Q: What does rSCAN give for Fe₄Co (R3̄m) (remark: doubtful)?
A: The density of states within about 0.2 eV of the Fermi level is 1.598 states/eV per atom.